In experiments on As2O5 (phase not stated), the density is 4.32 g/cm³ (amorphous powder). Calculations on As2O5 [#14] with HSE06 yield a computed lowest direct bandgap of 3.31 eV, a computed band-gap energy (incl. SOC) of 3.28 eV, a density ρ of 4.76 g/cm3 and an energy relative to competing phases of 64 meV per atom.

Calculations on AgZnInSe3 [#8] with HSE06 yield a computed lowest direct bandgap of 0.95 eV and a computed band-gap energy (incl. SOC) of 0.93 eV.

Calculations on Be3ReO3N2H [Pm] with HSE06 yield a computed lowest direct bandgap of 3.09 eV.

Calculations on YAgO2 [#166] with HSE06 yield a computed lowest direct bandgap of 4.36 eV.

With HSE06, we obtain for WBSe3 [#164] a computed lowest direct bandgap of 2.09 eV and a computed band-gap energy (incl. SOC) of 1.58 eV.

Calculations on Cs2CuVTe4 [#70] with HSE06 yield a computed lowest direct bandgap of 1.40 eV and a computed band-gap energy (incl. SOC) of 1.06 eV.

Calculations on Li6Zr2O7 [#15] with HSE06 yield a computed lowest direct bandgap of 5.75 eV and a computed band-gap energy (incl. SOC) of 5.70 eV.

Calculations on CaYAgHgO4 [#10] with r²SCAN yield a computed lowest direct bandgap of 2.74 eV.

With r²SCAN+U, we obtain for Cu3Ni16O19 [#146] a computed lowest direct bandgap of 1.47 eV.

With HSE06, we obtain for ordered LiBaSr0.5Ca0.5SiN3 [#9] a computed lowest direct bandgap of 2.74 eV.

Calculations on Li2CuVS4 [#121] with HSE06 yield a computed lowest direct bandgap of 1.86 eV.

Calculations on PdCrO4 [#65] with HSE06 yield a computed lowest direct bandgap of 1.75 eV.

With HSE06, we obtain for BaYHO2 [#123] a computed lowest direct bandgap of 4.13 eV and a computed band-gap energy (incl. SOC) of 3.82 eV.

With HSE06, we obtain for Gd15MnO24 [#5] a computed lowest direct bandgap of 3.31 eV and a computed band-gap energy (incl. SOC) of 3.31 eV.

Calculations on AlGeTaO6 [P42nm] with HSE06 yield a computed lowest direct bandgap of 3.79 eV and a computed band-gap energy (incl. SOC) of 3.79 eV.

Calculations on Li4Ca3Ge2N6 [C2/m] with r²SCAN yield a computed lowest direct bandgap of 3.16 eV.